Simulation summary

At the r2SCAN-D4//ωB97X-D3(BJ) level, the gas-phase electron-impact dissociative ionization e + InCl₂(NH₂) → InCl(NH₂)⁺ + Cl + 2e (remark: not checked against measurements) shows an Eth (thermochemical, 0 K) of 11.31 eV.